{"formula": "P21/c HfO2 with 6.25% of the cations replaced by K, charge-balanced by O vacancies at 4.69% site concentration", "case": "zero stress, one Hf30K2O61 special quasirandom structure (SQS)", "xc": "r2SCAN+rVV10", "volumetric mass density [g/cm³]": 9.614, "effective polar vibrational mode frequency [cm^-1]": 338}